Simulation summary

We ran PBE0-D3(BJ) on r²SCAN+rVV10 geometries on one CO2 molecule in low-density non-crystalline SiO₂ (permeation bottleneck of one glass cell, within a ring comprising 9 silicon and 9 oxygen atoms, nearest atom of the undisturbed matrix 2.81 Å from the centre, shortest contact 2.72 Å, O to O) (remark: not checked against measurements; the glass is a bond-switching model) and found that its permeation energy barrier ΔE_perm (top of the easiest pathway through the glass, with the free gas as zero) is -0.21 eV and its diffusion barrier (highest point on the lowest-barrier path through the glass, relative to the lowest-energy site) is 0.21 eV.
We ran ωB97M-V//PBE0-D3(BJ) on gaseous [MoBr5]2 (remark: a ground state's spin is unsure) and found that its triplet → BS singlet spin-state energy ΔE is 0.4 kJ mol⁻¹.
We ran r²SCAN-D4/SMD//B3LYP-D4 on H₃O⁺-mediated Si–O bond hydrolysis in Si(OSiH₃)(OH)₂–OSiH₃ (SiO₂ cluster model) in aqueous solution (explicit solvation by 3 further H2O, 1 mol dm⁻³ etchant, by an associative mechanism) (remark: this method missed its lab check; the change with temperature is unreliable; probably too high, as the hydronium must stay beside the bond) and found that its log10 of the per-bond transition state theory rate in s⁻¹ at 80 °C in 1 M etchant is -1.1 and its log10 of the per-bond transition state theory rate in s⁻¹ at 160 °C in 1 M etchant is -0.5.
When SiCl₃(ads) → SiCl₂(ads) + Cl(ads) on Ni-terminated δ-Ni₂Si(100) (axes b < a < c) is calculated with optB88-vdW//rev-vdW-DF2 (remark: not checked against measurements), the reaction energy with each species adsorbed separately is -0.08 eV.
We ran DFT-r2SCAN on N on O's site in amorphous In-Zn oxide (In:Zn = 1:1) (at an O site originally bonded to Zn at 1.93 Å, In at 2.11 Å, In at 2.13 Å, In at 2.62 Å) (remark: a learned potential made the glass; not checked against measurements, and a related check on crystals missed; one site in one model) and found that its reaction energy for filling the oxygen vacancy with ½N₂ (charge state 0 → -1, Fermi level at the CBM, negative if favorable) is 0.93 eV and its reaction energy for filling the oxygen vacancy with ½N₂ (charge state +2 → -1, Fermi level at the CBM, negative if favorable) is 1.25 eV.
We ran ωB97M-V//ωB97X-D3(BJ) on the gas-phase oxidative addition of SiH₄ to Ru(CO)₃ to form RuH(SiH₃)(CO)₃ (remark: this method missed its lab check on transition metals' reaction enthalpies) and found that its ΔrH(298 K) is -169.1 kJ mol⁻¹, its Gibbs free energy change for the reaction at 100 °C and 1 bar is -113.7 kJ mol⁻¹, its Gibbs free energy change for the reaction at 200 °C and 1 bar is -98.6 kJ mol⁻¹, its Gibbs free energy change for the reaction at 300 °C and 1 bar is -83.7 kJ mol⁻¹ and its Gibbs free energy change for the reaction at 400 °C and 1 bar is -68.9 kJ mol⁻¹.
When a Ga atom (bonded to 4 O; 3.97 Å from the defect) at an O vacancy (charge +2; the missing O was bonded to 2 In and 2 Ga; nearest metals In at 2.1 Å, Ga at 2.4 Å, Ga at 2.5 Å, In at 2.5 Å and Ga at 3.6 Å) in amorphous indium gallium oxide with an atomic In:Ga ratio of 1:2 is calculated with LAK on r²SCAN geometries (remark: such values missed their lab check; a learned potential made the glass), the ⁷¹Ga quadrupole coupling constant (C_Q) is 18.9 MHz.
When MoO2Cl2 adsorbed on a full inhibitor layer of benzenethiol (bound by PhSH + NH2* → C6H5S* + NH3; 3.4 per nm²) on NH₂/NH-terminated amorphous Si₃N₄ (4.3 NH₂/nm², 4.3 NH/nm²) (simulation cell cross-section 1.16 nm²) is calculated with transition-state theory on optB88-vdW//r²SCAN+rVV10 (remark: not checked against measurements; one patch of a glass that a learned potential made; the slab has a lower form; with estimated vibrations), the Arrhenius activation energy of molecular desorption at 400 °C is 0.63 eV, the log10(k_des/s⁻¹) for molecular desorption at 250 °C is 11.5 and the log10(k_des/s⁻¹) for molecular desorption at 400 °C is 12.9.